Calculated properties

| Crystal | Space group | Case | Method | Remark | Substitution energy E_sub [eV] |
|---|---|---|---|---|---|
| MgLaPd4In2 | R-3m, no. 166 | Pb_Mg, 1/4 substitution | DFT-HSE06 | - | 1.49 |
| Hf2Mn3Ga | P63/mmc | Al substituting for Ga, 1 in 6 | mBEEF | doubtful: it includes the strain energy of another functional's geometry | 0.19 |
| W3MoS5Te3 | Pm, no. 6 | N_S (site 4 of 5), 1/10 substitution | r2SCAN+D3(BJ)-ATM | - | 1.30 |
| Ti12AgZn3 | P4/mmm, no. 123 | Sn_Zn (site 2 of 2), 1/6 substitution | DFT-r2SCAN | - | -0.89 |
| TiMo3S7Se | Pm | Cl substituting for S (site 6 of 7), 1 in 28 | DFT (LDA) | doubtful: it includes the strain energy of another functional's geometry | -1.00 |
| 2H-niobium(IV) selenide | P63/mmc, no. 194 | Ge_Se, 1/16 substitution | r2SCAN+D3(BJ) | - | 2.74 |
| HfNb2Ti3C6 | C2/m, no. 12 | Si_C (site 2 of 2), 1/18 substitution | MACE-MPA-0 (machine-learned potential) | - | 2.55 |
| MgZn3W4O16 | P2, no. 3 | N_O (site 8 of 8), 1/32 substitution | DFT-HSE06 | - | 5.02 |
| Ta2WMoSe8 | P-6m2, no. 187 | Sb_Se (site 2 of 4), 1/32 substitution | r2SCAN+D3(BJ) | - | 2.25 |
| KMgTlSiTe4 | I222 | Ag substituting for Mg, 1 in 4 | DFT-r2SCAN | - | 2.50 |
| CaYSe2 | P4/mmm, no. 123 | Pb_Ca, 1/8 substitution | rev-vdW-DF2 | doubtful: it includes the strain energy of another functional's geometry | 3.70 |
| C3N | Cmmm, no. 65 | P_C (site 2 of 2), 1/24 substitution | HSE06+D3(BJ) | doubtful: the cell isn't fully relaxed | 3.75 |
| Ti4As3 | I-43d | Zn substituting for As, 1 in 12 | DFT (LDA) | doubtful: it includes the strain energy of another functional's geometry | 1.67 |
| rhombohedral bismuth triselenide | R-3m, no. 166 | Y_Bi, 1/14 substitution | rVV10 | - | -3.58 |
| fergusonite lutetium orthoniobate | C2/c, no. 15 | Sn_Lu, 1/4 substitution | DFT-HSE06 | - | 7.71 |
| CdHg4Zn3Te8 | Cm, no. 8 | Au_Hg (site 1 of 4), 1/12 substitution | SevenNet-0 (machine-learned potential) | - | -0.01 |
| CuSnSb | F-43m, no. 216 | Zn_Cu, 1/8 substitution | r2SCAN+rVV10 | doubtful | 0.42 |
| HfNiCuIn | F-43m, no. 216 | Ti_Hf, 1/8 substitution | MACE-MPA-0 (machine-learned potential) | - | 0.27 |
| Mg3Au2Zn4 | C2/m, no. 12 | Li_Zn (next to 2 Au, 6 Mg and 2 Zn), 1/16 substitution | vdW-DF3-opt1 | doubtful: it includes the strain energy of another functional's geometry | -0.18 |
| Zr2VS4Te2 | - | Bi_Te (next to 2 V and 1 Zr) in a sheet, 1/6 substitution | DFT-r2SCAN | doubtful | 0.84 |
| PtGaGe | F-43m, no. 216 | Cu_Pt, 1/8 substitution | DFT (LDA) | doubtful: it includes the strain energy of another functional's geometry | 1.41 |
| ZrPdSi | P31m, no. 157 | Ga_Si (next to 6 Pd and 3 Zr), 1/9 substitution | SevenNet-0 (machine-learned potential) | - | 0.55 |
| YCuMnTe3 | Cmcm, no. 63 | Fe_Mn, 1/6 substitution | r2SCAN+rVV10 | - | 1.23 |
| delafossite YCuO2 | R-3m, no. 166 | Au_Cu, 1/7 substitution | r2SCAN+rVV10 | - | 0.63 |